Simulation summary

LiSi$_2$N$_3$ (No. 36) | r2SCAN | density 3.00 g/cm³ | energy above competing phases -108 meV/atom | cohesive energy 5.54 eV/atom
Sb2S (P21/m) | r²SCAN+rVV10 | energy of formation 0.0 eV/atom
Cu$_2$ZnSiSe$_4$ (No. 82) | r²SCAN+rVV10 | net moment 0.0 μB/atom
laitakarite (Bi$_4$Se$_3$) | r²SCAN+D4 | elongation of the equilibrium shape 1 | flatness of the equilibrium shape 2.42 | share of the equilibrium shape on its main form of face 46 % | mean surface energy of the equilibrium shape 0.31 J/m² | formation energy of a 5 nm particle -0.219 eV per atom | sphericity of the equilibrium shape 0.82
Ba$_2$ZnGe$_3$ (No. 69) | r2SCAN | net moment 0.0 μB/atom
ScTaC (No. 164) | r2SCAN | bulk modulus 146 GPa
Cr$_5$(PO$_4$)$_4$ (No. 2) | r²SCAN+U+rVV10 | bulk modulus 92 GPa
V$_5$Ga$_2$B$_2$C (No. 166) | r2SCAN | net moment 0.0 μB/atom